Crystal  Symmetry  Case  Theory  Softest optical mode frequency at q = 0 (negative if unstable) [cm-1]
Zr2CSn MAX phase  P63/mmc, #194  -  DFT-r2SCAN  68.27
bismuth arsenide  R3m, #160  lattice parameters set to BiSb values  rVV10  96.26
D022 NbAl3  I4/mmm  +3.6% uniaxial strain along [001], other dimensions held  SevenNet-0 (machine-learned potential)  111.5
CuPt-ordered GaP0.5As0.5  -  -  DFT-PBE  69.14